Crystal, Space group, Case, Functional, Remark, Result
isolated neutral Ru–La atom pair, -, "lowest-lying state found, unrestricted orbitals", scalar-relativistic r2SCAN, -, net number of unpaired electrons at 1.5 Å 1; net number of unpaired electrons at 1.6 Å 1; net number of unpaired electrons at 1.8 Å 1; net number of unpaired electrons at 2 Å 1
NiSi, Pnma, Al on Si's site, PBEsol + defect scattering theory, not checked against measurements, "average residual resistivity per at.% over crystal directions, dilute limit 1.69 μΩ cm per at.%"
a-Al2O3 with an OH site density of 7.2 sites/nm², -, "reaction O-H* + Mo(MeCp)(CO)2(NO) → O-Mo(CO)2(NO)* + MeCpH (Mo(MeCp)(CO)2(NO) = dicarbonyl(methylcyclopentadienyl)(nitrosyl)molybdenum) at a full inhibitor layer of aniline (bound by aniline + OH* → C6H6N* + H2O; 4.5 per nm²), 10 Pa gas pressure, 1.11 nm² cell", transition-state theory on rev-vdW-DF2//r2SCAN+rVV10, "not checked against measurements; from a constrained structure, not a true saddle; one patch of a glass that a learned potential made; the slab has a lower form; with estimated vibrations", "lg(k/s⁻¹) for the reaction starting from the adsorbed state, 250 °C -61.8"
amorphous InGaZnO4, -, "Ga atom (bonded to 4 O; 2.25 Å from the defect) at an O vacancy (charge 0; the missing O was bonded to 1 In, 2 Ga and 1 Zn; nearest metals In at 1.6 Å, Zn at 2.0 Å, Ga at 2.3 Å, Ga at 2.5 Å and Ga at 2.8 Å)", LAK on r2SCAN geometries, such values missed their lab check; a learned potential made the glass, ⁷¹Ga quadrupole coupling constant (C_Q) 39.2 MHz
IrF on CO/Ir(111) at a precoverage of 3.9 CO/nm², -, 1.03 nm² surface supercell, r2SCAN+rVV10//rev-vdW-DF2, the same calculation in rev-vdW-DF2 missed its lab check on clean surfaces, "formation energy with Ir(s), HF(g) and H2(g) as reference states 1.04 eV; adsorption energy relative to that on the clean surface (positive = destabilized) 0.39 eV"
"Pca2₁ ZrO2 with 6.25% Y on cation sites, compensated by vacancies on 1.56% of O sites", -, "stress-free, single Zr30Y2O63 special quasirandom structure, lowest-barrier path found without constraints for polarization reversal in 32 formula units", HSE06 on r2SCAN+rVV10 geometries, not checked against measurements, polarisation switching barrier 27.3 meV per formula unit
the gas-phase reaction PH2(tBu) + NH3 → PH2(NH2) + isobutane, -, -, r2SCAN-D4//PBE0-D3(BJ), not checked against measurements, reaction enthalpy ΔHr at T = 298 K 2.2 kJ/mol
SiO2 on Si(111), -, O atom (bonded to 1 H at 0.98 Å and 2 Si at 1.74 Å; bonded to the added H; 5.2 Å into the amorphous SiO2 from the interface) at interstitial H (charge +1; 5.1 Å into the amorphous SiO2 from the interface) in a stack, r2SCAN ΔSCF on HSE06 geometries, atoms' shifts narrowly missed their lab check; one small model of the interface; a final state kept from drawing electrons into an empty level, O 1s BE shift vs. the same atom without the defect 4.19 eV
"Si(100)-(2×1), with one H on each dimer atom", -, "C atom (in C6H19AlN3; bonded to 3 H and N; C-N 1.45 Å; one of 4 alike) of reacted Al(NMe2)3 (turned into C6H19AlN3 (with H from the slab, on Si)), coverage 0.85 per nm²", r2SCAN ΔSCF on r2SCAN+rVV10 geometries, not checked against measurements; other products may be lower, C 1s ΔBE vs. C bonded to 3 H and N in the gas-phase TDMAA monomer -0.86 eV; initial-state part of the C 1s shift (relative to C bonded to 3 H and N in gaseous Al(NMe2)3) 0.35 eV; final-state (screening) part of the C 1s shift (relative to C bonded to 3 H and N in gaseous Al(NMe2)3) -1.21 eV
"Pca2₁ ZrO2 with 6.25% Al on cation sites, compensated by vacancies on 1.56% of O sites", -, "(001) layer under equibiaxial strain of -3%, one Zr30Al2O63 special quasi-random cell, domain-wall-free polarization reversal through the tetragonal phase", r2SCAN, not checked against measurements, polarisation switching barrier 59.8 meV per formula unit; E_reversed − E_initial (dopants fixed in place) 42.9 meV per formula unit; spontaneous polarization Ps (half the switched charge along c) 52.0 μC cm⁻²
"bare ruthenium(0001) versus amorphous Al2O3, OH coverage 7.2 nm⁻²", -, "initial uptake of trimethylaluminium after the inhibitor bis(dimethylamino)dimethylsilane (100 Pa; a layer with a one-molecule gap in each cell wherever it stays), precursor pressure at the surface 10 Pa", transition-state theory on optB88-vdW//r2SCAN+rVV10 (no better than guessing on published processes), "r2SCAN+rVV10 missed its lab check on sticking probabilities; first steps on ideal surfaces, not a film's selectivity; one patch of a glass that a learned potential made; the slab has a lower form; this approach missed its lab check on selectivity; uptake on Ru(0001) may be too high", base-10 logarithm of the uptake rate on Ru(0001) relative to Al2O3 at 150 °C 0.0
"silanol-terminated SiO2(101) in the α-cristobalite structure, αOH = 4.9 OH/nm² (single silanols only)", -, "reaction O-Ru(EtCp)* + H2 → O-RuH* + EtCpH (co-reactant's ligand exchange; following O-H* + Ru(EtCp)(dmpd) → O-Ru(EtCp)* + Hdmpd; the grafted Ru is bonded to one O and one OH of the surface; dmpd = 2,4-dimethylpentadienyl), surface cell area 1.63 nm²", r2SCAN+rVV10, not checked against measurements; the reference surface relaxed to a lower form, "adsorption energy before reaction (negative if bound) -0.45 eV; reaction energy from separated reactants to separated products 3.08 eV; energy change from the separated reactants to the separated products, at the energetically preferred site found 2.89 eV"
O-deficient site (V_O) with added Cl close to the a-Al2O3/a-InGaZnO4 interface, -, 0.7 Å into the a-InGaZnO4 from interface 2, r2SCAN, one site in one model; a lower structure may be missing; not checked against measurements, "binding energy Eb referenced to an isolated Cl atom, positive for a bound state, for the Fermi level at the valence band maximum of amorphous InGaZnO4 1.89 eV; detachment energy of chlorine as a free atom when the Fermi level lies at midgap of amorphous InGaZnO4 2.65 eV; binding energy of Cl relative to a free Cl atom (positive if bound), Fermi level at the CBM of amorphous InGaZnO4 3.40 eV"
2H-MoSe2 (P63/mmc) with Nb on 3.12% of the Mo sites (5.0×10²⁰ cm⁻³), -, "bulk layered crystal, periodic array of neutral dopants, at the undoped r2SCAN+rVV10 lattice, no spin-orbit coupling", TASK on r2SCAN+rVV10 geometries, not checked against measurements; the sampled k-points may miss some valleys, εv − εF 0.222 eV; E_CBM − EF 1.408 eV
wurtzite GaN with Zn on 12.5% of the cation sites and W on 4.17% of the cation sites, -, "stress-free, one quasi-random Ga40Zn6W2N48 cell, single domain", PBEsol, the same calculation in r2SCAN+rVV10 missed its lab check, "piezoelectric strain coefficient d33 3.3 pm/V; piezoelectric strain coefficient d31 -1.6 pm/V; piezoelectric strain coefficient d15 -3.0 pm/V; d33,f piezo coefficient of a clamped thin film (c-axis direction) 2.33 pm/V"
t-phase ZrO2 (P42/nmc) with 3.12% Ca (cation-site basis) and 1.56% compensating O vacancies (O-site basis), -, "εxx = εyy = -2% referred to the polar phase's (001) plane, this phase's own lowest-energy orientation, one SQS realization, Zr31CaO63", LDA, not checked against measurements, ⟨ε∞⟩ 5.53
CCHCHCHC* → CHCHCHC* + C* on the Si-terminated C49-TiSi2(021) surface (a < c < b), -, -, harmonic transition-state theory on optB88-vdW//rev-vdW-DF2, the same calculation in rev-vdW-DF2 missed its lab check on barriers, "log₁₀ of the forward rate constant kf (s⁻¹) at 200 °C 3.0; log₁₀ of the forward rate constant kf (s⁻¹) at 300 °C 4.7; log₁₀ of the forward rate constant kf (s⁻¹) at 400 °C 6.0; log10 of the reverse rate coefficient in s⁻¹ per surface site at 300 °C, for unit coverages of the reacting species 2.6"
C, "Fd-3m, cubic", "vacancy–H complex (V_C–H_i), charge -2, spin 1/2, about Cs symmetry, nucleus: C with 4 C at 1.48 to 1.55 Å, 1.48 Å from the atom with the most spin, mean of 2 alike, the lower in isotropic coupling's size of 2 such", DD-PBE0 on HSE06 geometries, -, A_iso(¹³C) -13.3 MHz; ¹³C anisotropic hyperfine parameter b (A∥ = a + 2b) 0.90 MHz; spin density integrated over the atom's Voronoi cell -0.003 electrons
gas-phase reaction Al(CH3CH(CH3)O)(CH3)2 + SiH(OSiH3)3 → Al(Si(OSiH3)3)(CH3CH(CH3)O)(CH3) + CH4, -, second reactant: a molecular model of a hydride; surface modeled: silica, PBE0-D3(BJ)//ωB97X-D3(BJ), "not checked against measurements; another of the model's groups binds in the highest saddle, which may lie too low", enthalpy barrier at 298 K with respect to the free reactants on the singlet potential energy surface 117.8 kJ/mol
HfSiO4, I41/amd, "P on Si's site, net spin 1 μB at charge -4 and 0 μB at charge -5", HISS, it has rearranged away from the named sites; one charge is never the lowest (negative U); an unsure charge correction; one vibration describes it poorly; such values missed their lab check, "Huang–Rhys factor on the q = -4 potential energy surface, starting from the q = -5 structure 35; effective phonon energy ħΩ in charge state -4, along the -4/-5 configuration coordinate 56 meV; Huang–Rhys factor on the q = -5 potential energy surface, starting from the q = -4 structure 60; effective phonon energy ħΩ in charge state -5, along the -4/-5 configuration coordinate 30 meV; emission bandwidth at 0 K for hole capture by a center of charge -5 0.50 eV"
the gas-phase dissociative ionization e⁻ + Mo(CO)3(PF3) → Mo(CO)3 + PF3⁺ + 2 e⁻, -, -, ωB97M-V//ωB97X-D3(BJ), not checked against measurements, reaction threshold energy from thermochemistry at 0 K 12.80 eV
Se vacancy with added 2 F near the interface of amorphous HfO2 on monolayer WSe2, -, "1.6 Å inside the WSe2 monolayer, measured from interface 1", HSE06+D3(BJ), one site in one model; this method missed its lab check, "isotropic hyperfine coupling constant A_iso of the 183W nucleus with the most spin density, charge state -1 14.1 MHz"
gaseous HfH2F2, -, name: difluorodihydridohafnium, ωB97X-D3(BJ), -, zero point energy (ZPE) 0.436 eV; minimum harmonic frequency ω_min 158 1/cm; highest harmonic vibrational frequency 1784 1/cm
"SiC (polytype 3C, space group F-43m, dopant As, C-site dopant occupancy 3.12%, concentration 1.5×10²¹ cm⁻³)", -, "periodic charge-neutral doping, pristine r2SCAN lattice constants, SOC not included", r2SCAN, not checked against measurements; the Fermi level is uncertain, EF − EC 0.576 eV